Computed values

Q: What does r2SCAN give for single-layer SnS with the SnS structure (at +4% biaxial strain, in a form with no polar shift, on the polar form's lattice) (remark: not checked against measurements)?
A: The energy relative to the polar form is 394.65 meV per 4-atom cell.

Q: What does HSE06 on r²SCAN+rVV10 geometries give for an SnS-type monolayer of SnSe (at +2% biaxial strain, in a form with no polar shift, on the polar form's lattice) (remark: not checked against measurements)?
A: The energy relative to the polar form is 117.91 meV per 4-atom cell.